Simulation summary

the gas-phase reaction Rh(C5Me5)(CO)2 + H2 → RhH(CO)2 + C5Me5H by PBE0-D3(BJ) (remark: not checked against measurements; the saddle lies below the separated products; oxidative addition wasn't searched) -> activation enthalpy at 298 K (one step, from separated reactants) 146.8 kJ/mol, activation entropy at 298 K and 1 bar (one step, from separated reactants) -111 J/(mol K)